Simulation summary

At the PBE level, strontium lanthanum scandium oxide (SrLa2Sc2O7) [I4/mmm, tetragonal] shows a D_calc of 5.43 g/cm³, a decomposition energy (negative if stable) of 41 meV per atom and an atomisation energy per atom of 6.69 eV per atom.